CaAl2ZrO6 (No. 155) by DFT (PBE) → m_e* 1.53 m_e